Computed values

When ordered Ta0.5Nb0.5Ir2 (P1, triclinic) is calculated with DFT-PBEsol, the average volume per atom is 15.1 Å³/atom.